At the PBEsol level, WS<sub>2</sub> (tungsten disulfide) (No. 164) (remark: doubtful: it includes the strain energy of another functional's geometry) shows an E − E_2H of 297.6 meV atom⁻¹.